Simulation summary

La2FeAlO6 (space group I4/m), Cd substituting for Fe, 1 in 4; TASK (remark: not the ground state); total magnetization of the cell 14 μB; largest on-site spin moment 4.192 μB
Pd (space group Fm-3m), (311) surface, 3.5 Å film; vdW-DF-C09 (remark: doubtful: it includes the strain energy of another functional's geometry); surface energy γ 2.20 J/m^2 [expt.: Pd (fcc, Fm-3m): mean surface energy = 2.1 J/m²]
SrGaAlSe4(100) surface (space group P4/nbm), film thickness 7.7 Å; HSE06; calculated band gap 3.44 eV
Mg3YSc3 (space group P63/m), (0001) surface, 13.1 Å film; HSE03 (remark: doubtful: it includes the strain energy of another functional's geometry); surface energy γ 1.05 J/m^2
AlIn2As3 (space group Cmc2_1); PET-OMat-S (machine-learned potential); shear modulus (VRH average) 29.07 GPa; aggregate Young's modulus Y (VRH) 73.91 GPa; ΔH_mix relative to InAs (P63mc) and AlAs (P63mc) 2.764 meV atom⁻¹; Poisson's ratio (Voigt–Reuss–Hill average) 0.271; calculated Vickers hardness (empirical relation) 4.389 GPa; v_L (polycrystal) 4.361 km/s
TaNb2Si4Ge2 (space group P1); PBEsol; formation energy -0.54 eV/atom
Hf2SnGeO8 (space group Pmmm), point defect Cl_O (next to 1 Hf and 2 Sn), site fraction 1/24; HSE06; calculated maximum gap around the Fermi energy 3.088 eV; calculated electronic gap between occupied and empty levels 0.000 eV
Ti5Ru(10-10) surface (space group P6_3/mmc), film thickness 4.7 Å; r2SCAN; vacuum work function 3.87 eV
GaGeO3 (space group P-31m), Al substituting for Ga, 1 in 6; PBEsol; calculated maximum gap around the Fermi energy 2.431 eV; calculated electronic gap between occupied and empty levels 2.431 eV
Zr4CoAg (space group P4/mmm); PBEsol; lowest q = 0 optical phonon frequency ν_opt (minus sign if imaginary) 67.35 1/cm
HfPd2Cu(100) surface (space group I4/mmm), film thickness 3.9 Å; HISS+SOC; calculated band gap 0.00 eV
CaMnF6(010) surface (space group C2/m), film thickness 14.3 Å; HSE06; magnetization M 0.38 μB/atom
CsClF6 (space group R-3); LDA; conduction-band effective mass 2.34 mₑ
ZrNbSb (space group I4/mmm); r2SCAN; N(E) within ~0.2 eV of E_F 0.537 states/eV per atom
Hf2ScNb5C8 (space group Cmmm), far pair; r2SCAN+SOC; N(E) within ~0.4 eV of E_F 0.281 states/eV per atom
Mg2Ga2S2Se3 (space group P-3m1); TM; conduction-band effective mass 0.17 mₑ